{"compound": "Hf3Nb3CoSb2", "space_group": "P-62m", "method": "OFR2", "E_form [eV per atom]": -0.33}
{"compound": "RbAu2PSe4", "space_group": "No. 23", "system": "(010)-oriented surface, thickness t = 16.0 Å", "method": "GAM", "remark": "doubtful: it includes the strain energy of another functional's geometry", "surface energy per unit area [J/m²]": 0.09}
{"compound": "tetragonal platinum(II) sulfide", "method": "SG4", "theoretical largest E_g near the Fermi energy [eV]": 0.491, "theoretical energy gap between occupied and unoccupied states [eV]": 0.491, "experimental value": "band gap 0.64 eV (thermal gap)"}
{"compound": "Pd6AlSn2", "space_group": "No. 189", "system": "(10-10)-oriented surface, thickness t = 18.2 Å", "method": "r²SCAN", "surface energy per unit area [J/m²]": 1.28}
{"compound": "K2MnH6", "space_group": "No. 225", "system": "(110)-oriented surface, thickness t = 11.4 Å", "method": "HSE", "magnetic moment per atom [Bohr magnetons per atom]": 0.33}
{"compound": "Ru2Co3Ni2", "space_group": "No. 160", "system": "(11-20)-oriented surface, thickness t = 3.8 Å", "method": "PET-OMat-S (machine-learned potential)", "surface energy per unit area [J/m²]": 2.46}
{"compound": "NbMo6", "space_group": "No. 148", "method": "r²SCAN+SOC", "N(E) within ~0.4 eV of E_F [states/eV per atom]": 0.524}
{"compound": "MgRh2PdB", "space_group": "No. 10", "system": "Au_Pd center, 1-in-6 replacement", "method": "r²SCAN", "energy of substitution [eV]": 0.37}
{"compound": "Mg4Co", "space_group": "No. 15", "system": "(001)-oriented surface, thickness t = 11.7 Å", "method": "LDA+SOC", "N(E) within ~0.2 eV of E_F [states/eV per atom]": 0.631, "max. atomic spin moment m_s [μB]": 0.831, "maximum absolute m_orb over all atomic sites [μB]": 0.063}
{"compound": "MgHg2Zn2S5", "space_group": "R3m", "system": "neutral S vacancy (site 1 of 5), 30-atom cell, from the pure elements", "method": "GGA-PBEsol", "formation energy E_f [eV]": 2.20}
{"compound": "Fe3Ni", "space_group": "No. 166", "system": "(0001)-oriented surface, thickness t = 4.0 Å", "method": "HSE", "N(E) within ~0.2 eV of E_F [states/eV per atom]": 0.301, "spin polarisation near the Fermi level [%]": -28.24, "max. atomic spin moment m_s [μB]": 3.190}
{"compound": "La3GaO", "space_group": "No. 12", "method": "LDA", "N(E) within ~0.2 eV of E_F [states/eV per atom]": 0.882}
{"compound": "BaTlO6I", "space_group": "No. 149", "system": "Cu_i^0 center, calculated in a cell of 27 atoms", "method": "HSE", "total spin moment m_s of the cell [μB]": 1, "max. atomic spin moment m_s [μB]": 0.743}
{"compound": "Ni2AgIn", "space_group": "No. 164", "system": "Sn_In center (6-fold site), 1-in-9 replacement", "method": "HSE", "remark": "doubtful: it includes the strain energy of another functional's geometry", "energy of substitution [eV]": -0.52}
{"compound": "HgZnSeTe", "space_group": "No. 31", "system": "(100)-oriented surface, thickness t = 8.5 Å", "method": "GGA-PBEsol", "surface energy per unit area [J/m²]": 0.21}
{"compound": "Mg5In4Al", "space_group": "P4/mmm", "method": "PET-OMat-S (machine-learned potential)", "remark": "without LO-TO splitting", "highest-frequency Γ mode without LO–TO splitting [cm⁻¹]": 245}
{"compound": "CaCu2Sb2O4Se2", "space_group": "No. 2", "system": "As_Se center, 1-in-8 replacement", "method": "BEEF-vdW", "N(E) within ~0.4 eV of E_F [states/eV per atom]": 0.356}
{"compound": "Ru3CuAl6", "space_group": "No. 38", "system": "(010)-oriented surface, thickness t = 6.5 Å", "method": "GGA-PBEsol", "N(E) within ~0.2 eV of E_F [states/eV per atom]": 0.458}
{"compound": "Mg2RuH6", "space_group": "No. 225", "system": "(111)-oriented surface, thickness t = 7.6 Å", "method": "SCAN", "ionization potential [eV]": 5.53}
{"compound": "MgRh6Si4", "space_group": "P-6m2", "system": "Sb substituting for Si (9-fold site), 1 in 12", "method": "GGA-PBEsol", "N(E) within ~0.4 eV of E_F [states/eV per atom]": 0.377}
{"compound": "MoPd5CuAg", "space_group": "Fmm2", "method": "r²SCAN+SOC", "remark": "doubtful: it includes the strain energy of another functional's geometry", "ΔE_mix vs. I4/mmm MoPd5Ag2 and I4/mmm MoPd5Cu2 [meV atom⁻¹]": 20.18}
{"compound": "GdV4Mn3O12", "space_group": "Im-3", "system": "Co substituting for Mn, 1 in 6", "method": "r²SCAN", "energy of substitution [eV]": 2.00}
{"compound": "Mo3VS6Se2", "space_group": "No. 8", "system": "neutral vanadium self-interstitial, calculated in a cell of 24 atoms", "method": "r²SCAN+rVV10", "remark": "doubtful: the cells may differ in a second way, such as a distortion that only some of them made, so their differences needn't come from the stated change", "N(E) within ~0.4 eV of E_F [states/eV per atom]": 0.257}
{"compound": "Ta2WMn", "space_group": "Pmma", "system": "(001) surface, 8.8 Å film", "method": "HISS+SOC", "work function [eV]": 5.14}